* cubic LaZn(110)/tetragonal CdZnTe₂(100) [zincblende (110)] interface, coincidence cell 3: r2SCAN+rVV10 (remark: this method failed a lab check: work of separation) work of separation (WoS) 1.27 J/m²
* R-3m Cs2O(0001) on P63/mmc InGaO3(0001): r2SCAN+rVV10 work of separation (WoS) 0.604 J/m², shortest interatomic distance across the interface 2.90 Å, interface dipole potential step ΔV -2.29 eV
* two-layer In₂S₅: r2SCAN+rVV10 (remark: this method failed a lab check: work of separation) reversible work of separation per unit interface area 0.369 J/m²
* monoclinic Gd₃BiO₃(100)/cubic LiF(100) interface: r2SCAN+rVV10 work of separation (WoS) 0.511 J/m², shortest interatomic distance across the interface 1.87 Å, interface dipole potential step ΔV 1.56 eV